When the dissociation of RuO2I2 into RuO2I and I in the gas phase is calculated with r2SCAN-D4//ωB97X-D3(BJ) (remark: not checked against measurements), the bond dissociation energy at 0 K is 1.70 eV. We ran r2SCAN-D4//ωB97X-D3(BJ) on the dissociation of IF6 into IF5 and F in the gas phase (remark: not checked against measurements) and found that its bond dissociation energy at 0 K is 1.44 eV. We ran r2SCAN-D4//ωB97X-D3(BJ) on the gas-phase dissociation BH2Ph → BHPh + H (remark: not checked against measurements) and found that its bond dissociation energy at 0 K is 4.29 eV. We ran ωB97M-V//ωB97X-D3(BJ) on bond breaking in a free LaO molecule to give neutral La and O atoms (remark: not checked against measurements; includes a large, rough spin-orbit shift; an atom's spin-orbit lowering may be too small) and found that its bond dissociation energy at 0 K is 7.72 eV. When the gas-phase dissociation HfCl(NMe2)3 → Hf(NMe2)3 + Cl is calculated with r2SCAN-D4//ωB97X-D3(BJ) (remark: not checked against measurements), the bond dissociation energy at 0 K is 5.64 eV. When the gas-phase dissociation GaMe2(iBu) → GaMe(iBu) + CH3 is calculated with B2GP-PLYP-D3(BJ)//ωB97X-D3(BJ) (remark: not checked against measurements), the bond dissociation energy at 0 K is 3.17 eV. When the gas-phase dissociation MoO2Cl(OtBu) → MoO2(OtBu) + Cl is calculated with ωB97M-V//ωB97X-D3(BJ) (remark: not checked against measurements), the bond dissociation energy at 0 K is 4.23 eV. We ran ωB97M-V//ωB97X-D3(BJ) on the gas-phase dissociation SiH2(CF3) → SiH(CF3) + H (remark: not checked against measurements) and found that its bond dissociation energy at 0 K is 2.70 eV. When the gas-phase dissociation HMe-amd → Me-amd + H (parent molecule: N,N'-dimethylacetamidine) is calculated with PBE0-D3(BJ)//ωB97X-D3(BJ) (remark: not checked against measurements), the bond dissociation energy at 0 K is 3.88 eV. We ran PBE0-D3(BJ)//ωB97X-D3(BJ) on the gas-phase dissociation AlCl2(OPh) → AlCl(OPh) + Cl (remark: not checked against measurements) and found that its bond dissociation energy at 0 K is 4.87 eV. We ran r2SCAN-D4//ωB97X-D3(BJ) on the gas-phase dissociation SiH(NEt2)2 → SiH(NEt2) + NEt2 (remark: not checked against measurements) and found that its bond dissociation energy at 0 K is 2.20 eV. We ran ωB97M-V//ωB97X-D3(BJ) on the gas-phase dissociation ScCl3(NCMe) → ScCl2(NCMe) + Cl (NCMe: acetonitrile) (remark: not checked against measurements) and found that its bond dissociation energy at 0 K is 5.01 eV. We ran CCSD(T)//ωB97X-D3(BJ) on the gas-phase dissociation Cu(NMe2) → Cu + NMe2 (remark: not checked against measurements) and found that its bond dissociation energy at 0 K is 2.10 eV. When the dissociation of SF5Br into SF4Br and F in the gas phase is calculated with PBE0-D3(BJ)//ωB97X-D3(BJ) (remark: not checked against measurements; a species has a lower, rearranged form), the bond dissociation energy at 0 K is 4.09 eV. We ran B2GP-PLYP-D3(BJ)//ωB97X-D3(BJ) on the gas-phase dissociation YCl2(NCO) → YCl2 + NCO (remark: not checked against measurements) and found that its bond dissociation energy at 0 K is 5.38 eV. We ran ωB97M-V//ωB97X-D3(BJ) on the gas-phase dissociation AsH2(SMe) → AsH2 + SMe (remark: not checked against measurements) and found that its bond dissociation energy at 0 K is 2.43 eV.